Computed values

WV (space group Pm$\bar{3}$m)
functional: DFT-r2SCAN
bulk modulus: 259 GPa